formula  case  functional  remark  lower end of the estimated range of log10 of the oxidised Cu versus SiO2 uptake-rate ratio at 150 °C  log10 of the oxidized-Cu/SiO2 uptake rate ratio, upper limit, at 150 °C
Cu2O(100) at a bridging OH coverage of 5.6 nm⁻² (a proxy for the native oxide on Cu) versus amorphous SiO2 at a surface OH coverage of 4.1 nm⁻²  initial uptake of bis(2,4-dimethylpentadienyl)ruthenium with no inhibitor, 10 Pa precursor partial pressure  transition-state theory on optB88-vdW//r2SCAN+rVV10 (no better than guessing on published processes)  r2SCAN+rVV10 missed its lab check on sticking probabilities; first steps on ideal surfaces, not a film's selectivity; one patch of a glass that a learned potential made; the limits are for a further step that takes 1 s or no time; the slab has a lower form; this approach missed its lab check on selectivity; uptake on SiO2 is rough; uptake on oxidised Cu may be too low  -6.2  -0.2